Q: What does GGA-PBE give for Cu7Al2Ga2 (P-6m2, #187) (+3% uniaxial strain along [1-100])?
A: The unit-cell edge length a is 4.235 Å, the c-axis lattice parameter is 10.07 Å, the mass per unit volume is 6.936 g/cm^3, the mean NN distance is 2.448 Å, the minimum distance from Ga to its nearest neighbors is 2.421 Å and the longest Ga–neighbour distance in the first coordination sphere is 2.945 Å.

Task: estimate the GGA-PBE result for SnGe4Se5 (I4/mmm, #139).
Answer: unit-cell edge length a 4.068 Å, c-axis lattice parameter 28.93 Å, mass per unit volume 5.577 g/cm^3 and mean NN distance 2.743 Å

Q: What does r²SCAN give for a 2D form of GeSnS2Se2 (+1.2% uniaxial strain along a shortest lattice vector)?
A: The unit-cell edge length a is 3.683 Å, the length of lattice vector b is 6.279 Å, the mean NN distance is 2.500 Å, the thickness d from the bottommost to the topmost atom is 3.099 Å, the minimum distance from S to its nearest neighbors is 2.405 Å and the longest S–neighbour distance in the first coordination sphere is 2.580 Å.

Task: estimate the LDA result for Sc3In2Ga3 (P-6m2, #187) (-1% uniaxial strain along [0001]).
Answer: unit-cell edge length a 6.328 Å, c-axis lattice parameter 4.534 Å, mass per unit volume 6.057 g/cm^3, mean NN distance 2.866 Å, minimum distance from In to its nearest neighbors 2.931 Å and longest In–neighbour distance in the first coordination sphere 3.171 Å

Q: What does PBE+U give for K2Co3TiF12 (R-3m, #166)?
A: The unit-cell edge length a is 7.318 Å and the c-axis lattice parameter is 18.99 Å.

Q: What does PBE+D3(BJ) give for MoSSe (P63mc) (-0.8% uniaxial strain along [1-100])?
A: The unit-cell edge length a is 3.194 Å, the c-axis lattice parameter is 12.38 Å, the mass per unit volume is 6.253 g/cm^3, the mean NN distance is 2.438 Å, the minimum distance from Mo to its nearest neighbors is 2.397 Å and the longest Mo–neighbour distance in the first coordination sphere is 2.525 Å.

Task: estimate the GGA-PBE result for Li3SeS2 (P4/mmm) (at 5 GPa).
Answer: unit-cell edge length a 2.870 Å, c-axis lattice parameter 10.61 Å, mass per unit volume 3.115 g/cm^3, mean NN distance 2.627 Å, minimum distance from Se to its nearest neighbors 2.870 Å and longest Se–neighbour distance in the first coordination sphere 2.872 Å

Task: estimate the GGA-PBEsol result for ScCd2VO6 (P4/mmm, #123).
Answer: unit-cell edge length a 3.909 Å, c-axis lattice parameter 7.661 Å, mass per unit volume 5.910 g/cm^3 and mean NN distance 2.030 Å

Q: What does PBE+U give for Eu5Ge2Bi2 (Cmce)?
A: The unit-cell edge length a is 16.69 Å, the length of lattice vector b is 8.596 Å and the c-axis lattice parameter is 8.418 Å.

Q: What does GGA-PBEsol give for Sc2InAlN4 (P4/mmm, #123) (-1% uniaxial strain along [001])?
A: The unit-cell edge length a is 3.152 Å, the c-axis lattice parameter is 8.806 Å, the mass per unit volume is 5.462 g/cm^3, the mean NN distance is 2.095 Å, the minimum distance from In to its nearest neighbors is 2.229 Å and the longest In–neighbour distance in the first coordination sphere is 2.391 Å.

Q: What does GGA-PBE give for ScGa3N4 (Pm-3m, #221)?
A: The unit-cell edge length a is 4.357 Å, the mass per unit volume is 6.226 g/cm^3 and the mean NN distance is 2.179 Å.

Q: What does PBE+D3(BJ) give for InGaSeTe (R3m, #160)?
A: The unit-cell edge length a is 4.059 Å, the c-axis lattice parameter is 24.85 Å, the mass per unit volume is 5.494 g/cm^3, the mean NN distance is 2.646 Å, the minimum distance from Ga to its nearest neighbors is 2.620 Å and the longest Ga–neighbour distance in the first coordination sphere is 2.675 Å.